Calculated properties

## ordered Ta<sub>0.5</sub>Nb<sub>0.5</sub>N (P-6, No. 174), Zr on the Ta site (3-fold site), 1 out of 9
DFT (PBE) results
substitution energy: -0.75 eV

## Cd6S5Te (P1)
HSE06@PBE results
calculated band gap: 1.20 eV

## S<sub>2</sub>Se<sub>3</sub>TeZn<sub>6</sub> (Pm, No. 6), Cl on the Se site (site 3 of 3), 1 out of 6
DFT-LDA results
remark: doubtful: it includes the strain energy of another functional's geometry
substitution energy: 0.98 eV

## CNNbW (Pmm2, No. 25)
SCAN results
density of states within about 0.4 eV of the Fermi level: 0.112 states/eV per atom

## ordered InSe<sub>0.5</sub>S<sub>0.5</sub> (R3m, No. 160)
DFT (PBE) results
calculated band gap: 0.48 eV

## SSeW (P-6m2, No. 187), neutral W-site vacancy (next to 6 S), 24-atom simulation cell
PBE+D3(BJ) results
mean outward shift of the defect site's first shell of neighbours: 0.022 Å
largest shift of a host atom: 0.077 Å

## Al<sub>2</sub>Ga<sub>2</sub>GeO<sub>8</sub> (C2/m, No. 12), neutral O-site vacancy (next to 1 Al and 2 Ga), 39-atom supercell, referenced to the pure elements
WC results
remark: doubtful: it includes the strain energy of another functional's geometry
formation energy: 3.83 eV

## GePTe<sub>2</sub>Ti (R3m, No. 160)
rev-vdW-DF2 results
density of states within about 0.2 eV of the Fermi level: 0.437 states/eV per atom

## 2H-gallium monophosphide (10-10) surface, 10.0 Å thick layer
r2SCAN meta-GGA results
electron affinity: 3.79 eV
experiment: GaP (cubic, F-43m): electron affinity 4 eV

## copper monoxide (CuO) (P4<sub>2</sub>/mmc, No. 131), (101) facet, 7.6 Å thick layer
r2SCAN meta-GGA results
work function: 5.45 eV
experiment: CuO (tenorite, C2/c): work function 5.3 eV

## AgCuInPt (Pmmm, No. 47)
WC results
density of states within about 0.4 eV of the Fermi level: 0.363 states/eV per atom

## Cd<sub>3</sub>Mg<sub>2</sub>O<sub>6</sub>Zn (Cm, No. 8)
DFT (PBEsol) results
formation energy: -1.65 eV/atom

## STe<sub>2</sub>Zr<sub>3</sub> (10-10) surface (R32, No. 155), 9.2 Å thick layer
r2SCAN+SOC results
remark: doubtful: it includes the strain energy of another functional's geometry
surface energy: 1.11 J/m2

## BiSbSeTe<sub>2</sub> (R3m, No. 160)
rSCAN results
calculated band gap: 0.22 eV

## Ga<sub>6</sub>S<sub>2</sub>SeTe<sub>3</sub>, neutral Te-on-S antisite in a sheet, 36-atom simulation cell
PW91 results
remark: doubtful
ionization energy: 5.16 eV

## CeLi<sub>8</sub>O<sub>6</sub> (R-3, No. 148), neutral O-site vacancy, 30-atom simulation cell
DFT-LDA results
remark: doubtful
net spin moment of the cell: 0.112 μB
largest spin moment on one atom: 0.175 μB

## ordered GaSe<sub>0.75</sub>S<sub>0.25</sub> (P3m1, No. 156)
PBE+D3 results
calculated widest gap near the Fermi level: 1.035 eV
calculated gap between filled and empty levels: 1.035 eV

## MoS<sub>2</sub>Se<sub>2</sub>Ta (P3m1, No. 156)
DFT-LDA results
density of states within about 0.4 eV of the Fermi level: 0.362 states/eV per atom

## omega-phase titanium
DFT (PBE) results
density of states within about 0.2 eV of the Fermi level: 0.962 states/eV per atom
mean Fermi velocity: 2.328 10⁵ m/s

## 2H-elemental silicon, neutral lattice vacancy, 48-atom supercell, referenced to the pure elements
PET-OMat-S (machine-learned potential) results
formation energy: 3.60 eV
experiment: Si (Fd-3m): vacancy formation energy 3.6 eV (EPR)

## ordered Ga<sub>0.5</sub>Al<sub>0.5</sub>Sb (11-20) surface (R3m, No. 160), 8.8 Å thick layer
r2SCAN meta-GGA results
ionization energy: 4.94 eV

## GeHfO<sub>8</sub>SiSn (P2, No. 3)
DFT (PBE) results
density: 6.919 g/cm³
mean distance to the nearest neighbour: 1.889 Å
lattice constant a: 4.537 Å
lattice constant b: 5.526 Å
lattice constant c: 5.035 Å
β of the conventional cell: 90.80 °

## ordered Mg<sub>0.5</sub>Zn<sub>0.5</sub>O (P3m1, No. 156), neutral Zn-site vacancy (site 3 of 3), 48-atom supercell, referenced to the pure elements
DFT (PBEsol) results
formation energy: 4.83 eV

## β-indium(II) selenide, free-standing 2D crystal, 1-layer
HSE06@PBE results
ionization energy: 6.45 eV

## brizziite (sodium metaantimonate), neutral Na-site vacancy, 40-atom supercell, referenced to the pure elements
SCAN results
remark: doubtful: it includes the strain energy of another functional's geometry
formation energy: 5.90 eV

## ordered Sb<sub>2</sub>S<sub>1.5</sub>Se<sub>1.5</sub> (Pmn2<sub>1</sub>, No. 31)
PBE+D3(BJ) results
mean electron effective mass: 0.43 m_e

## ordered Sc<sub>0.75</sub>Al<sub>0.25</sub>N (P-43m, No. 215)
DFT-LDA results
remark: doubtful: it includes the strain energy of another functional's geometry
energy of mixing from AlN and ScN in the F-43m structure: 72.78 meV/atom

## hexagonal lanthanum oxysulphide (11-20) surface, 6.0 Å thick layer
MACE-MPA-0+D3(BJ) (machine-learned potential) results
surface energy: 1.19 J/m2

## ordered Hf<sub>0.4</sub>Zr<sub>0.2</sub>Ti<sub>0.4</sub>N (010) surface (Imm2, No. 44), 4.4 Å thick layer
DFT (PBEsol) results
surface energy: 1.61 J/m2

## GeTi (0001) surface (P6<sub>3</sub>/mmc, No. 194), 10.1 Å thick layer
PET-OMat-S (machine-learned potential) results
surface energy: 1.15 J/m2

## TiNbRuAl2 (I4mm), (110) surface, 6.5 Å film
PET-OMat-S (machine-learned potential) results
surface energy: 1.72 J/m2

## Ti3Ta2NbC6 (C2/m), (100) surface, 14.0 Å film
r2SCAN meta-GGA results
density of states within about 0.2 eV of the Fermi level: 0.333 states/eV per atom